First-principles data

NaInSe2 [R-3m], (0001) plane strained biaxially by -3.6%, remaining dimensions unchanged by SevenNet-l3i5 (machine-learned potential) -> strain energy 23.96 meV per atom, half-trace of the in-plane stress tensor (compression negative) -4.690 GPa
AlBN2 [R3m], -2% (11-20) biaxial strain by PET-OMAD-S (machine-learned potential) -> strain energy 11.66 meV per atom, half-trace of the in-plane stress tensor (compression negative) -11.72 GPa
tetragonal PbTiO3 [P4mm], -0.8% (001) biaxial strain by DFT (PBEsol) -> strain energy 0.449 meV per atom, half-trace of the in-plane stress tensor (compression negative) -0.706 GPa
zinc-blende ZnSe [F-43m], +1.6% biaxial strain in the (001) plane by Stillinger-Weber (force field) -> strain energy 3.415 meV per atom, half-trace of the in-plane stress tensor (compression negative) 1.526 GPa
B3N2As [I-4m2], ε = -3% along [100], all other strain components zero by DFT (PBEsol) -> strain energy 14.04 meV per atom, uniaxial stress (tension positive) -18.80 GPa
B2PSb [R3m], +2% biaxial strain in the (0001) plane by revPBE+D3(BJ)+SOC -> strain energy 11.04 meV per atom, half-trace of the in-plane stress tensor (compression negative) 5.995 GPa
rhombohedral Sb [R-3m], -1% biaxial strain in the (0001) plane by PET-OMAD-S (machine-learned potential) -> strain energy 1.657 meV per atom, half-trace of the in-plane stress tensor (compression negative) -0.876 GPa
AlAs, -1% uniaxial strain parallel to [111] by PET-OMat-S (machine-learned potential) -> strain energy 0.885 meV per atom, uniaxial stress (tension positive) -1.216 GPa
3R-CaSi2 [R-3m], -2.4% uniaxial strain parallel to [1-100] by PET-OMat-S (machine-learned potential) -> strain energy 4.410 meV per atom, uniaxial stress (tension positive) -2.604 GPa
O3-NaScO2, +2% (0001) biaxial strain by r2SCAN meta-GGA -> strain energy 9.251 meV per atom, half-trace of the in-plane stress tensor (compression negative) 6.341 GPa
BeTe [F-43m], +1% uniaxial strain parallel to [111] by CHGNet 0.3.0+D3(BJ) (machine-learned potential) -> strain energy 0.740 meV per atom, uniaxial stress (tension positive) 0.901 GPa
CsBr2F [P4/mmm], +1% (001) biaxial strain by r2SCAN meta-GGA -> strain energy 0.447 meV per atom, half-trace of the in-plane stress tensor (compression negative) 0.318 GPa
Sn2GeSi [P-4m2], +3% uniaxial strain parallel to [001] by MS2 -> strain energy 5.619 meV per atom, uniaxial stress (tension positive) 2.251 GPa
NiAs-type IrSn, -0.8% (0001) biaxial strain by PET-OMat-S (machine-learned potential) -> strain energy 1.875 meV per atom, half-trace of the in-plane stress tensor (compression negative) -1.955 GPa
L12 MgAg3 [Pm-3m], -2.4% (001) biaxial strain by WC (remark: doubtful) -> strain energy 3.732 meV per atom
graphite (C) [P6_3/mmc], +1% (0001) biaxial strain by DFT-LDA -> strain energy 6.631 meV per atom, half-trace of the in-plane stress tensor (compression negative) 12.38 GPa
brucite (MgH2O2), (0001) plane strained biaxially by +3%, remaining dimensions unchanged by PBE+D3(BJ) -> strain energy 8.154 meV per atom, half-trace of the in-plane stress tensor (compression negative) 5.602 GPa
ScAlN2 [P-4m2], +1% (001) biaxial strain by DFT-LDA -> strain energy 1.347 meV per atom, half-trace of the in-plane stress tensor (compression negative) 1.762 GPa
wurtzite ZnS, -1% (0001) biaxial strain by Stillinger-Weber (force field) -> strain energy 1.466 meV per atom, half-trace of the in-plane stress tensor (compression negative) -1.251 GPa
hexagonal H2CdO2, -0.8% (0001) biaxial strain by PET-MAD-S 1.6+D3(BJ) (machine-learned potential) -> strain energy 0.610 meV per atom, half-trace of the in-plane stress tensor (compression negative) -1.266 GPa
TiSiO4 [I-4m2], +1.2% uniaxial strain parallel to [110] by PET-OMat-S (machine-learned potential) -> strain energy 0.983 meV per atom, uniaxial stress (tension positive) 2.570 GPa
MgZnO2 [P-4m2], -0.8% biaxial strain in the (100) plane by rigid-ion Morse (force field) -> strain energy 0.948 meV per atom, half-trace of the in-plane stress tensor (compression negative) -1.583 GPa
rock-salt SrSe [Fm-3m], +4.5% shear strain between [001] and [110] by DFT-LDA -> strain energy 4.017 meV per atom, shear stress component 0.992 GPa
3C-SiC [F-43m], +1% (001) biaxial strain by PET-MAD-S 1.6 (machine-learned potential) -> strain energy 2.497 meV per atom, half-trace of the in-plane stress tensor (compression negative) 3.817 GPa
Ti2CGe MAX phase, +2% (0001) biaxial strain by MACE-MPA-0 (machine-learned potential) -> strain energy 10.26 meV per atom, half-trace of the in-plane stress tensor (compression negative) 5.891 GPa
zinc-blende CdTe [F-43m], +3% biaxial strain in the (001) plane by DFT (PBEsol) -> strain energy 7.139 meV per atom, half-trace of the in-plane stress tensor (compression negative) 1.140 GPa
SrZn2Sb2 [P-3m1], +1.5% (0001) biaxial strain by PET-OMAD-S (machine-learned potential) -> strain energy 3.171 meV per atom, half-trace of the in-plane stress tensor (compression negative) 1.226 GPa
AlN, (0001) plane strained biaxially by +2.4%, remaining dimensions unchanged by WC -> strain energy 18.36 meV per atom, half-trace of the in-plane stress tensor (compression negative) 11.04 GPa
wurtzite SiGe, +2.4% (0001) biaxial strain by Tersoff (force field) -> strain energy 14.72 meV per atom, half-trace of the in-plane stress tensor (compression negative) 4.451 GPa
GeSiC2 [P-4m2], -1% uniaxial strain parallel to [001] by PET-MAD-S 1.6 (machine-learned potential) -> strain energy 0.938 meV per atom, uniaxial stress (tension positive) -2.735 GPa
fluorite-type PtGa2 [Fm-3m], -2% biaxial strain in the (110) plane by PET-OMAD-S (machine-learned potential) -> strain energy 6.553 meV per atom, half-trace of the in-plane stress tensor (compression negative) -3.079 GPa
TiSiC2 [P3m1], ε = +2% along [1-100], all other strain components zero by MACE-MPA-0 (machine-learned potential) -> strain energy 4.096 meV per atom, uniaxial stress (tension positive) 5.583 GPa